DFT results

formula; symmetry; theory; vibrational frequency with the highest IR intensity [cm^-1]; highest infrared intensity among the vibrational modes [km/mol]; IR intensity summed over all modes [km/mol]; highest LO frequency of the IR-active modes [cm^-1]
Be4O7Te; F-43m, #216; DFT-r2SCAN; 730; 3598; 10485; 1022
Al4Sb3As; P-43m; r²SCAN+rVV10 and r²SCAN; 326; 2076; 2085; 350
AgBa2F8; Immm, #71; r²SCAN and HSE06; 200; 352; 1872; 606
GdRbSe2; R-3m, #166; r²SCAN+rVV10 and PBEsol; 125; 609; 747; 197
FLaO3Se; P-1, #2; DFT-r2SCAN; 646; 994; 3604; 878
Gd2HfO5; C2/c, #15; r²SCAN and HSE06; 331; 1406; 8014; 691
PS4SrTl; Pnma, #62; r²SCAN+rVV10 and r²SCAN; 567; 440; 2035; 590
magnesite (CMgO3); -; DFT-r2SCAN; 1439; 2510; 3600; 1606
CO7Sc2Si; P-1, #2; DFT-r2SCAN; 1490; 1739; 11165; 1571
Cl2Fe2O5Sr3; I4/mmm, #139; r²SCAN+U and HSE06; 290; 3712; 8265; 793
Co2O8SrV2; I41cd, #110; r²SCAN+U and HSE06; 764; 4395; 10220; 919
BaBeO4Si; Cm, #8; DFT-r2SCAN; 939; 998; 5301; 1064